DFT results

Ge(100)-(2×1), with one Br on each dimer atom, etch step (*Ge)2(*GeBr)GeBr + H2O(g) → (*Ge)2GeBr(OH) + *GeHBr (H2O breaking the Ge-Ge dimer bond), 1.28 nm² cell; r²SCAN+rVV10; zero-point energy correction to the barrier relative to the adsorbed reactant -0.14 eV; change in zero-point energy from the separated reactants to the transition state -0.07 eV; zero-point energy term in the adsorption energy of the pre-reaction complex 0.07 eV; ZPE correction to ΔE_rxn (product relative to separated reactants) -0.01 eV
amorphous Ga-Zn oxide (Ga:Zn = 1:1), Zn atom (bonded to 4 O at 1.92 to 2.02 Å) (the lower in coupling of 2 such), defect-free, quenched sample 4; HSE06 on r²SCAN geometries (remark: such values missed their lab check; a learned potential made the glass); ⁶⁷Zn NMR quadrupolar coupling parameter C_Q -20.5 MHz